Calculations on the W-S pair (WHf–SO) in monoclinic HfO₂ (#14) (charge -1, spin 3/2, on the O site with 3 Hf at a mean 2.08 Å, about C1 symmetry, nucleus: Hf with 7 O at 2.05 to 2.31 Å, 3.13 Å from the atom with the most spin) with DD-PBE0 on HSE06 geometries (remark: hardly checked against measurements for such a metal; the isotropic part lacks core polarization) yield an isotropic hyperfine coupling constant of ¹⁷⁷Hf of 6.09 MHz and a dipolar ¹⁷⁷Hf hyperfine coupling constant T (A∥ = a_iso + 2T) of -0.13 MHz.